[HSE06 hybrid DFT] Cu3InSe4(1 0 0) (I-42m, tetragonal), film 8.4 angstroms in thickness (remark: doubtful: it includes the strain energy of another functional's geometry): surface energy γ = 0.60 J m⁻²
[DFT (PBEsol)] Zr3Ru2NiGa3 (P-62m), (10-10) surface, 12.3 Å film: surface energy γ = 2.21 J m⁻²
[HSE06 hybrid DFT] TaW6(10-10) (R-3, rhombohedral), film 3.4 angstroms in thickness (remark: doubtful: it includes the strain energy of another functional's geometry): surface energy γ = 3.78 J m⁻²
[r2SCAN meta-GGA] Ta2NbVN4(11-20) (P-6m2, hexagonal), film 7.2 angstroms in thickness (remark: doubtful): surface energy γ = 3.05 J m⁻²